Calculated properties

Q: What does r²SCAN give for Ru2TcGa in Fm-3m?
A: The calculated band-gap energy is 0.00 eV.

Task: estimate the r2SCANh result for monoclinic Bi2TeO6 in P21/c.
Answer: calculated band-gap energy 3.06 eV

Q: What does HSE06 give for YSb3Te6 in P21/m?
A: The calculated band-gap energy is 0.70 eV.

In experiments on Gd3Al5O12 (Ia-3d), the optical gap is 5.87 eV (garnet, UV/vis absorption).
Q: What does HSE06 give for Gd3Al5O12 garnet?
A: The calculated band-gap energy is 5.99 eV.